DFT results

At the PBEsol level, interstitial C at the coincidence interface of Al-terminated θ-CuAl2(001) with Ti(0001) (area per solute 1.08 nm², surface cell ratio 3:15, relative rotation 15°, residual Ti strain 0.1% / -3.6%) (remark: not checked against measurements; an idealized interface, with no sites tried inside the Ti; the partner has distorted; the interface was relaxed in a higher electronic state) shows an energy of the solute at its most stable segregation site minus that at an interstitial site in bulk CuAl₂ of -2.58 eV.
According to harmonic transition-state theory on RPBE//rev-vdW-DF2, the reaction between surface-bound H₂ and F that leaves HF and H adsorbed on an IrSi(011) surface terminated by silicon (axis lengths b < a < c) has a log10 of the forward rate constant in s⁻¹ at 200 °C, per site at unit coverages of -6.3, a log10 of the forward rate constant in s⁻¹ at 300 °C, per site at unit coverages of -3.6, a log10 of the forward rate constant in s⁻¹ at 400 °C, per site at unit coverages of -1.7 and a log10 of the reverse rate constant in s⁻¹ at 300 °C, per site at unit coverages of 7.5.
According to r²SCAN-D4/SMD//B3LYP-D4, the aqueous oxidation of the Ge-Sn bond of GeF3-SnH3 (a cluster model of GeSn) by HO2⁻ (3 further explicit waters, etchant at 1 mol/L) (remark: this method missed its lab check) has a ΔGRC relative to isolated reactants (T = 25 °C) of 58.6 kJ/mol and a Gibbs free energy of the product complex relative to the separated reactants at 25 °C of -416.8 kJ/mol.
At the LAK on r²SCAN geometries level, an O atom (bonded to 2 In, 1 Ga and 1 Zn; 2.90 Å from the defect) at interstitial H (charge -1; as a hydroxyl; nearest metals Ga at 2.2 Å, In at 2.5 Å, Zn at 2.6 Å, Ga at 2.7 Å and Ga at 2.8 Å) in a-InGaZnO₄ (cooling rate 3 K/ps) (remark: such values missed their lab check; a learned potential made the glass; it may ionize in a larger cell; metals trap two of the electrons, and in HSE06 such forms are almost never as stable as charge +1; includes a lasting rearrangement of the glass) shows an electric quadrupole coupling constant C_Q of the O-17 nucleus of 2.35 MHz.
At the rev-vdW-DF2 level, loss of hydrogen to the surface, cyclo[C(CH₂CH₃)CH₂CH₂CH₂CH]* → cyclo[C(CH₂CH₃)CH₂CH₂CHCH]* + H*, on Ni-terminated δ-Ni₂Si(100) (axes b < a < c) (remark: not checked against measurements) shows a reaction energy with each species adsorbed separately of 0.37 eV.
According to PBE0-D3(BJ)//ωB97X-D3(BJ), gaseous MoH(CO)⁻ (quintet, anion of: carbonylhydridomolybdenum) (remark: a ground state's spin is unsure) has a triplet–quintet electronic energy gap, E(triplet) − E(quintet) of 0.21 eV.
At the ωB97M-V/SMD//B3LYP-D4 with no outer waters level, the displacement of 2 H₂O from [Ba(H₂O)₉]²⁺(aq) by C₅H₇O₂⁻(aq) to form [Ba(C₅H₇O₂)(H₂O)₇]⁺(aq) (ligand, in any protonation state: acetylacetonate) (remark: this method missed its lab check; the method's mean absolute error on like measurements is 8.1 log units) shows a log K for binding at 25 °C of 5.8 and a standard Gibbs free energy of reaction at 25 °C of -33.2 kJ/mol.
At the a collision-limit estimate on ωB97M(2)//PBE0-D3(BJ) level, the gas-phase reaction BMe2(CH2Ph) → BMe2 + CH2Ph (remark: not checked against measurements) shows a log10 of the upper-bound first-order rate constant (s⁻¹) in the high-pressure limit at 200 °C of -23.2, a log10 of the upper-bound first-order rate constant (s⁻¹) in the high-pressure limit at 300 °C of -15.7 and a log10 of the upper-bound first-order rate constant (s⁻¹) in the high-pressure limit at 400 °C of -10.4.
At the transition-state theory on optB88-vdW//r²SCAN+rVV10 level, the reaction N-[C6H12BO2]* + MoO2Cl2 → N-MoOCl2(O[C6H12BO2])* at a full inhibitor layer of pinacolborane (bound by HBpin + H* → BC6H12O2* + H2; 1.7 per nm²), less one molecule per cell, on amorphous Si₃N₄, surface groups: 4.3 NH₂/nm² + 4.3 NH/nm² (A = 1.16 nm², P = 10 Pa) (remark: not checked against measurements; its edge-sharing tetrahedra may be unusually reactive; one patch of a glass that a learned potential made; the product can fall back, so it assumes a further step that takes 1 s; the slab has a lower form; with estimated vibrations) shows a base-10 logarithm of the per-site net rate in s⁻¹ at 250 °C, assuming no competing reactions of -8.5, a base-10 logarithm of the per-site net rate in s⁻¹ at 400 °C, assuming no competing reactions of -5.5 and a base-10 logarithm of the per-site net rate in s⁻¹ at 550 °C, assuming no competing reactions of -6.0.
According to r2SCAN, a Zn atom (bonded to 4 O; 3.58 Å from the defect) at an O vacancy (charge 0; the missing O was bonded to 2 In, 1 Ga and 1 Zn; nearest metals Ga at 1.8 Å, In at 2.1 Å, In at 2.1 Å, Zn at 2.5 Å and Ga at 3.5 Å) in non-crystalline In–Ga–Zn oxide with [In]:[Ga]:[Zn] = 5:1:3 (remark: such values missed their lab check; a learned potential made the glass) has a ⁶⁷Zn NQCC (C_Q) of -25.1 MHz and an EFG asymmetry parameter η of 0.67.
At the CCSD(T)//ωB97X-D3(BJ) level, the gas-phase ion-pair formation e⁻ + TeCl(OMe) → TeCl⁻ + OCH3⁺ (rearranged) + e⁻ (remark: not checked against measurements) shows a thermochemical threshold Eth(0 K) of 7.12 eV.
At the B2GP-PLYP-D3(BJ)//ωB97X-D3(BJ) level, the gas-phase EI fragmentation ZrH₃ + e⁻ → [ZrH₂]⁺ + H + 2e⁻ (remark: not checked against measurements) shows a thermochemical threshold Eth(0 K) of 10.01 eV.
According to optB88-vdW//rev-vdW-DF2, CCHCO adsorbed on Ir(111) already carrying 4.8 CH₃C adsorbates per square nanometre (1.03 nm² of surface per periodic cell) (remark: the same calculation in rev-vdW-DF2 missed its lab check on clean surfaces) has a ΔEf (vs. CH₄(g), H₂O(g), H₂(g)) of 3.77 eV and a ΔE_ads relative to the clean surface (positive = weaker adsorption) of 0.22 eV.
According to HSE06 ΔSCF, an O atom (bonded to 1 Si at 1.66 Å and 2 Hf at 2.06 to 2.32 Å; 2.9 Å from the defect's centre; 0.2 Å into the amorphous SiO2 from the interface) at interstitial O (charge -2; 0.6 Å into the amorphous SiO2 from the interface) in a stack of orthorhombic HfO₂(100)/amorphous SiO₂ stack (remark: atoms' shifts narrowly missed their lab check; one small model of the interface) has an O 1s core-level shift relative to the same atom in the defect-free structure of -0.56 eV.
According to PBEsol ΔSCF on HSE06 geometries, an In atom (bonded to 3 As at 2.68 to 2.75 Å and 1 In at 3.07 Å; 2.1 Å from the defect's centre; 6.8 Å into the In0.5Ga0.5As from the interface) at an As vacancy (charge +1; 7.9 Å into the In0.5Ga0.5As from the interface) in a stack of Al₂O₃ on In₀.₅Ga₀.₅As(001) (cation-term.) (remark: atoms' shifts narrowly missed their lab check; one small model of the interface; the alloy is an ordered stand-in) has an In 3d core-level shift relative to the same atom in the defect-free structure of 0.10 eV, an initial-state part of the defect-induced In 3d BE shift (same atom, with vs. without the defect) of 0.22 eV and a final-state term of ΔEB(In 3d) relative to the same atom in the defect-free model of -0.12 eV.
At the RPBE-D3//r²SCAN+rVV10 level, (benzene)(1,3-cyclohexadiene)ruthenium adsorbed on Si0.5Ge0.5(100)-(2×1), with one H on each dimer atom (coverage 0.82 per nm², intact) (remark: not checked against measurements; one random arrangement of the alloy; at best metastable, as a reacted form is lower in r2SCAN+rVV10) shows a ΔE_ads (negative means binding) of -0.57 eV.